Simulation summary

TASK predicts that a molybdenum vacancy near the interface of amorphous HfO2 on monolayer MoS2 (3.1 Å into monolayer MoS2 from interface 2, site bonded to 6 S) (remark: one site in one model; a metastable level in HSE06; the carrier is trapped on other atoms nearby; not converged with the cell's size; the same calculation in HSE06 missed its lab check) has a trap level Et(+1/0) measured from EV of the MoS2 monolayer of 0.55 eV.